crystal & space group & method & DOS within ~0.2 eV of EF [states/eV per atom] & average vF [10⁵ m/s] \\
\hline
CrCuTa₂ & Fm-3m, no. 225 & LAK & 0.775 & 2.815 \\